DFT results

Q: What does SevenNet-l3i5 (machine-learned potential) give for ZrSnHf2Si4O16 (Immm)?
A: The enthalpy of formation is -2.65 eV per atom.

Task: estimate the PBE+D3(BJ) result for CsKBi2O6 (Fm-3m).
Answer: enthalpy of formation -1.03 eV per atom